* cubic double perovskite TaBiBa2O6, +1.5% [001] uniaxial strain: DFT (PBEsol) electron effective mass m* 0.64 mₑ
* Mg2InGa3O8 (space group R-3m), -1.6% biaxial strain in the (0001) plane: r2SCAN meta-GGA electron effective mass m* 0.30 mₑ